Calculated properties

Crystal  Symmetry  Case  Method  Result
ordered CdS₀.₅Se₀.₅  No. 115  +3% biaxial strain in the (001) plane  vdW-DF-cx  strain-induced change in total energy 5.749 meV atom⁻¹; mean in-plane stress (negative in compression) 1.107 GPa
ordered KPbP₀.₅Sb₀.₅  No. 156  -  rev-vdW-DF2  bulk modulus K 21 GPa